r2SCAN predicts that Zr5Si2Sb2 [Cmce] has a density of 6.67 g/cm³, an energy above competing phases of -14 meV/atom, a cohesive energy of 5.69 eV/atom and a states at Fermi level of 0.48 per eV per atom.

r2SCAN gives AgCu₂S₄Sb [Pmn2₁] a net magnetic moment of 0.00 μB/atom.